According to r²SCAN, Y3As2Te (I4/mmm) has an atomic volume of 26.2 Å³ per atom. According to the Boltzmann equation for a metal (on r2SCAN's electron-phonon coupling, with PBEsol's spin-orbit correction), Ta4SnC2 (Cmcm) has an electron MFP at 300 K (r²SCAN, incl. SOC correction if any) of 2.8 nm, a r2SCAN electron-phonon resistivity at 300 K, SOC-corrected where applicable of 91.73 micro-ohm cm, an electrical resistivity of a square nanowire 8 nm wide at 300 K (r2SCAN, with any SOC correction) of 79.5 micro-ohm cm, an electron Drude lifetime τ_D at T = 300 K from r2SCAN, with spin–orbit correction if any of 7.1 fs, a ratio of the largest to the smallest principal resistivity of 1.99 and a smallest principal value of the phonon-limited resistivity tensor at 300 K of 64.96 micro-ohm cm. At the r²SCAN level, trirutile MgSb2O6 shows a phononic thermal conductivity κ_ph parallel to the crystallographic a axis at 300 K from the BTE at the r2SCAN level of 27.52 W m⁻¹ K⁻¹, a lattice thermal conductivity along the b axis at 300 K (BTE, r2SCAN) of 27.52 W m⁻¹ K⁻¹, a lattice contribution to the c-axis thermal conductivity at 300 K from Boltzmann transport theory at the r2SCAN level of 32.93 W m⁻¹ K⁻¹, a MFP below which phonons contribute 50% of κ_lat at 300 K (r²SCAN, BTE) of 112.3 nm, a κ_L (avg., isotopically pure, 300 K, r2SCAN-BTE) of 29.83 W m⁻¹ K⁻¹ and a four-phonon scattering rate of heat-carrying phonons normalized to their total rate at 300 K (Boltzmann equation, r2SCAN functional) of 2.6 %. At the r²SCAN level, a (1 1 2) slab of Zr2Si (I4/mcm) shows a work function of 3.29 eV.